Calculated properties

mTASK run on CsInBr2 (0 0 1) surface (C2/c), 16.7 Å film finished: ionisation energy = 4.64 eV
WC run on La2CuAl6Si4 (10-11) surface (R-3m), 10.8 Å film finished: N(E) within ~0.2 eV of EF = 0.346 states/eV per atom
r²SCAN run on Ni2Au3CuSn6 (P-31m), zinc atom occupying a gold lattice site (next to 2 Ni and 6 Sn), 1 in 9 finished: cell length a = 7.209 angstrom, c-axis length = 5.283 angstrom, average bond length at the dopant site (8 nearest neighbors) = 2.760 angstrom, change in cell volume per atom = -0.323 %
GGA-PBEsol run on B2 CoFe (Pm-3m), Au substituting for Fe, 1 in 16 finished: N(E) within ~0.4 eV of EF = 0.781 states/eV per atom, electron spin polarization in an energy window around EF = -59.63 %, total spin moment per cell = 68.76 μB, largest atomic spin magnetic moment = 2.776 μB
PBEsol+D3 run on Ba2HgSbBi (Cmc2_1), sulfur atom occupying an antimony lattice site, 1 in 6 finished: calculated HOMO-LUMO gap = 0.000 eV
HSE run on TaNb2W8 (1 1 0) surface (C2/m), 9.3 Å film finished: work function φ = 3.84 eV
r²SCAN run on CrWCN (P3m1), phosphorus atom occupying a nitrogen lattice site, 1 in 9 finished: N(E) within ~0.4 eV of EF = 0.498 states/eV per atom
GGA-PBEsol run on Mg2PdGa8 (P4/mmm), neutral Mg vacancy, 33-atom cell finished: N(E) within ~0.4 eV of EF = 0.357 states/eV per atom
GGA-PBEsol run on Ni8Sb (I4/mmm), (001) surface, 3.6 Å film finished: N(E) within ~0.2 eV of EF = 1.682 states/eV per atom, electron spin polarization in an energy window around EF = -53.49 %, largest atomic spin magnetic moment = 0.551 μB
HSE run on Sc2HfPd3Ge3 (Amm2), neutral scandium antisite on the palladium site (4-fold site), 36-atom cell finished: N(E) within ~0.4 eV of EF = 0.365 states/eV per atom
HSE run on Ag4GeSb3Te8 (R-3m), bromine atom occupying a tellurium lattice site (next to 3 Ag and 3 Sb), 1 in 16 finished: N(E) within ~0.4 eV of EF = 0.195 states/eV per atom
GGA-PBEsol run on Pd2Ni2AgIn5 (P3m1), neutral nickel vacancy (site 2 of 2), 30-atom cell, from the pure elements finished: defect formation enthalpy ΔHf = 0.45 eV
SevenNet-l3i5 (machine-learned potential) run on AgCu2PSe4 (I-42m) finished: shear modulus (VRH average) = 14.83 GPa, modulus of elasticity (Hill average) = 40.95 GPa, second-order elastic constant C11 = 72.46 GPa, second-order elastic constant C12 = 53.75 GPa, second-order elastic constant C13 = 49.53 GPa, second-order elastic constant C33 = 65.57 GPa
r²SCAN run on Pd5CuIn4 (1 1 0) surface (P4/mmm), 6.8 Å film finished: mean nearest-neighbour (NN) spacing = 2.700 angstrom, slab thickness between the outermost nuclei = 4.989 angstrom, closest atom–atom distance = 2.576 angstrom
DFT-LDA run on WAl (1 1 1) surface (Fd-3m), 10.8 Å film finished: N(E) within ~0.2 eV of EF = 0.494 states/eV per atom
r²SCAN run on Y8Ge5Te (I-4) finished: cell length a = 8.937 angstrom, c-axis length = 8.826 angstrom